First-principles data

| crystal | symmetry | case | functional | result |
|---|---|---|---|---|
| wurtzite GaAs | P63mc, #186 | strained +2.25% in shear between [0001] and [11-20] | r2SCAN meta-GGA | E(ε) − E(0) 1.382 meV/atom; shear component of the stress tensor 0.865 GPa |
| GaAlTeS | P3m1, #156 | ε_biax = -2.4% in the (0001) plane, all other strains zero | r2SCAN+D3(BJ) | E(ε) − E(0) 12.53 meV/atom; average of the two in-plane principal stresses (tension taken as positive) -3.312 GPa |
| InSb | - | under uniaxial strain of +2.4% in the [110] direction | DFT-LDA | E(ε) − E(0) 3.276 meV/atom; applied uniaxial stress (σ > 0 for tension) 1.352 GPa |
| YMoN3 | Ama2, #40 | -0.75% equibiaxial strain in (010) | r2SCAN meta-GGA | E(ε) − E(0) 1.290 meV/atom; average of the two in-plane principal stresses (tension taken as positive) -1.888 GPa |
| Ga2BP3 | P3m1, #156 | -2.25% equibiaxial strain in (0001) | DFT (PBEsol) | E(ε) − E(0) 12.46 meV/atom; average of the two in-plane principal stresses (tension taken as positive) -5.312 GPa |
| InGaPAs | R3m, #160 | -1.5% equibiaxial strain in (0001) | MS-B86bl | E(ε) − E(0) 4.719 meV/atom; average of the two in-plane principal stresses (tension taken as positive) -2.193 GPa |
| ZrO2 | P42/nmc | +3% shear strain between [100] and [001] | r2SCAN meta-GGA | E(ε) − E(0) 0.930 meV/atom; shear component of the stress tensor 0.870 GPa |
| Si2CSn | Fmm2, #42 | +2.4% equibiaxial strain in (001) | optB88-vdW | E(ε) − E(0) 12.44 meV/atom; average of the two in-plane principal stresses (tension taken as positive) 4.108 GPa |